ruthenium (Ru) (#225), under hydrostatic tension | DFT (r2SCAN) (remark: run without spin, though a magnetic state lies lower at the highest stress) | minimum phonon frequency over q-points commensurate with a small supercell at an average linear strain of 2% (excluding acoustic modes at Γ, imaginary given as negative) 1.87 THz
boron nitride (BN) (#186), wurtzite, (0001)[11̄00] shear, all other stress components relaxed | DFT (r2SCAN) (remark: past the first instability in r2SCAN) | lowest phonon frequency at 28% shear strain (small-supercell wavevectors, translational modes excluded, negative if imaginary) 4.63 THz
TiB2 (P6/mmm), AlB2-type structure, in tension along [2-1-10], other stresses relaxed | DFT (r2SCAN) (remark: past the first instability in r2SCAN) | lowest phonon frequency at 20% tensile strain (small-supercell wavevectors, translational modes excluded, negative if imaginary) 1.49 THz | lowest phonon frequency at 22.5% tensile strain (small-supercell wavevectors, translational modes excluded, negative if imaginary) -6.10 THz
InN (P63mc), wurtzite structure, in shear on (0001) along [1-100], other stresses relaxed | DFT (r2SCAN) | lowest phonon frequency at 28% shear strain (small-supercell wavevectors, translational modes excluded, negative if imaginary) 1.26 THz
cobalt (Co) (#194), [21̄1̄3] tensile deformation with full transverse and shear relaxation | DFT (PBEsol) (remark: past the first instability in PBEsol) | lowest phonon frequency at 8.8% tensile strain (small-supercell wavevectors, translational modes excluded, negative if imaginary) 1.36 THz | lowest phonon frequency at 10% tensile strain (small-supercell wavevectors, translational modes excluded, negative if imaginary) -0.26 THz
palladium monosilicide (PdSi) (#62), MnP-type phase, cell edges b < a < c, stretched along [100] with zero transverse and shear stresses | DFT (r2SCAN) | lowest phonon frequency at 10% tensile strain (small-supercell wavevectors, translational modes excluded, negative if imaginary) 1.62 THz | lowest phonon frequency at 12.5% tensile strain (small-supercell wavevectors, translational modes excluded, negative if imaginary) 1.79 THz
lithium fluoride (LiF) (#225), [100] tensile deformation with full transverse and shear relaxation | DFT (r2SCAN) | lowest phonon frequency at 5% tensile strain (small-supercell wavevectors, translational modes excluded, negative if imaginary) 4.97 THz | lowest phonon frequency at 7.5% tensile strain (small-supercell wavevectors, translational modes excluded, negative if imaginary) 2.54 THz
Rh₂Si (#62), Co₂Si-type phase, cell edges b < a < c, stretched along [100] with zero transverse and shear stresses | DFT (r2SCAN) | lowest phonon frequency at 17.5% tensile strain (small-supercell wavevectors, translational modes excluded, negative if imaginary) 1.72 THz
SnO2 (P42/mnm), rutile-type structure, in tension along [100], other stresses relaxed | DFT (r2SCAN) | lowest phonon frequency at 15% tensile strain (small-supercell wavevectors, translational modes excluded, negative if imaginary) 2.47 THz | lowest phonon frequency at 22.5% tensile strain (small-supercell wavevectors, translational modes excluded, negative if imaginary) 1.01 THz
iridium oxide (IrO₂) (#136), rutile-type, (010)[001] shear, all other stress components relaxed | DFT (r2SCAN) (remark: run without spin, though a magnetic state lies lower at the highest stress) | lowest phonon frequency at 38.5% shear strain (small-supercell wavevectors, translational modes excluded, negative if imaginary) 2.38 THz
tantalum trialuminide (TaAl₃) (#139), D0₂₂ lattice strained normal to the (001) plane, in-plane lattice parameters held fixed | DFT (r2SCAN) (remark: past the first instability in r2SCAN) | lowest phonon frequency at 18% tensile strain (small-supercell wavevectors, translational modes excluded, negative if imaginary) -1.42 THz | lowest phonon frequency at 21% tensile strain (small-supercell wavevectors, translational modes excluded, negative if imaginary) -2.12 THz
RuSi (Pm-3m), under a constant hydrostatic pressure of 4 GPa, in tension along [111], other stresses relaxed, stress and strain counted from the hydrostatic state | DFT (r2SCAN) | lowest phonon frequency at 5% tensile strain (small-supercell wavevectors, translational modes excluded, negative if imaginary) 3.15 THz | lowest phonon frequency at 7.5% tensile strain (small-supercell wavevectors, translational modes excluded, negative if imaginary) 1.53 THz
boron arsenide (BAs) (#216), relaxed [111] tensile loading at a fixed hydrostatic pressure of 4 GPa, with the pressurized crystal as the stress and strain reference | DFT (r2SCAN) | lowest phonon frequency at 15% tensile strain (small-supercell wavevectors, translational modes excluded, negative if imaginary) 4.07 THz
silicon carbide (SiC) (#216), uniaxial tension along [100] superimposed on a constant hydrostatic tensile stress of 2 GPa, other stress components relaxed, stress and strain relative to the hydrostatic state | DFT (r2SCAN) | lowest phonon frequency at 30% tensile strain (small-supercell wavevectors, translational modes excluded, negative if imaginary) 5.13 THz
CaO (Fm-3m), in shear on (001) along [110], other stresses relaxed | DFT (r2SCAN) | lowest phonon frequency at 24.5% shear strain (small-supercell wavevectors, translational modes excluded, negative if imaginary) 2.08 THz
barium fluoride (BaF₂) (#225), CaF2-type, under uniaxial tensile stress along [110] | DFT (r2SCAN) (remark: past the first instability in r2SCAN) | lowest phonon frequency at 17.5% tensile strain (small-supercell wavevectors, translational modes excluded, negative if imaginary) -1.41 THz | lowest phonon frequency at 20% tensile strain (small-supercell wavevectors, translational modes excluded, negative if imaginary) -2.20 THz